DFT results

Al₂Cu₂Pd₂TiNb (P4̄m2) | DFT (PBEsol) | near-Fermi-level density of states (DOS, window half-width ≈ 0.2 eV) 0.338 states/eV per atom
Bi₂Ni (C2/m) | PET-OMat-S (machine-learned potential) | frequency of the lowest Γ-point optical mode (negative values denote imaginary frequencies) 59.57 cm⁻¹
SnSr₄Te₅ (I4/mmm), +0.75% axial strain in the [001] direction | DFT (PBEsol) (remark: without LO-TO splitting) | top zone-centre optical mode 136 cm⁻¹
Pb₂SnIn₃Sb₃ (R3) | revTPSS (remark: doubtful: it includes the strain energy of another functional's geometry) | enthalpy of mixing ΔH_mix from the P3m1 end members InSnSb and InPbSb 2.074 meV per atom
SnVZr (I4/mmm) | r2SCAN+SOC | volume 19.6 Å3/atom
InB₃As₂Sb₂ (C2) | HSE06 hybrid DFT | harmonic mean of the directional hole effective masses 0.181 m_0
AuRb₃CsICl₂ (Pm) | CAM-B3LYP | volume 44.6 Å3/atom
Mo₂SSe₃ (C2/m), in the Zr₂SSe₃ lattice | HSE03 | maximum spin magnetic moment on a single atom 1.904 μ_B
Ba5In (P4/mmm), -1.2% biaxial strain in the (100) plane | HSE12 | volume 57.6 Å3/atom
NiCoW₂ (Pmm2), in the W₂RuNi lattice | HSE06 hybrid DFT | calculated band-gap energy 0.00 eV
Ti₂Hf₂CN₂ (Imm2) | r2SCAN+SOC | ΔHf -1.41 eV/atom
CuNiIrBa (R3m) | MACE-MPA-0 (machine-learned potential) | volume 21.8 Å3/atom
CuSn5 (Cmmm) | AM05 | near-Fermi-level density of states (DOS, window half-width ≈ 0.2 eV) 0.485 states/eV per atom
AlKSi (P6̄m2) | DFT (PBEsol) (remark: without LO-TO splitting) | top zone-centre optical mode 444 cm⁻¹
CaPd2PSb (I4mm) | r2SCAN-L | near-Fermi-level density of states (DOS, window half-width ≈ 0.2 eV) 0.392 states/eV per atom
HfK₂Cl₂I₄ (C2/m) | r2SCAN+D3(BJ)-ATM | ΔHf -1.84 eV/atom